crystal	system	method	remark	isotropic ¹⁷O hyperfine constant a$_{iso}$ [MHz]	smallest-magnitude ¹⁷O A-tensor principal component [MHz]	principal value of A(¹⁷O) with the second-largest magnitude [MHz]	principal value of A(¹⁷O) with the largest magnitude [MHz]
amorphous InGaZnO4 of low density (5.53 g/cm³)	O atom (neighbours Ga at 1.83 Å (which has 4 O), In at 2.16 Å (5 O), In at 2.33 Å (6 O), In at 2.44 Å (5 O); 3.4 Å from the defect) at an O vacancy with one H 2.1 Å away (charge 0; as H on metal; the missing O was bonded to 2 In and 1 Zn; the metals nearest to the vacant site are In at 2.1 Å, In at 2.1 Å, Zn at 2.4 Å, Zn at 3.6 Å and Zn at 3.6 Å)	LAK on r2SCAN geometries	not checked against measurements; a learned potential made the glass; the structure isn't a minimum in HSE06; it may ionize in a larger cell; this form is never the stable one in HSE06	-47.2	-41.5	-41.7	-58.6